We ran HSE06 on PdGeTeO6 (P312) and found that its calculated minimum direct energy gap is 3.45 eV.

We ran r²SCAN on AlWO4 (I41md) and found that its calculated minimum direct energy gap is 1.03 eV.

When BaSr5O6 (C2/m) is calculated with HSE06, the calculated minimum direct energy gap is 4.44 eV.

When Bi3SbTe6 (P21/m) is calculated with HSE06, the calculated minimum direct energy gap is 1.00 eV.

We ran r²SCAN on Cu2MoO5 (C2/c) and found that its calculated minimum direct energy gap is 1.04 eV.

We ran HSE06 on SiB2O5 (R32) and found that its calculated minimum direct energy gap is 7.78 eV.

When FeSc3O6 (Pna21) is calculated with HSE06, the calculated minimum direct energy gap is 4.56 eV and the crystallographic density D_x is 3.99 g/cm³.

We ran HSE06 on ZnGaF3 (R-3c) and found that its calculated minimum direct energy gap is 4.72 eV and its calculated E_g (with SOC) is 4.72 eV.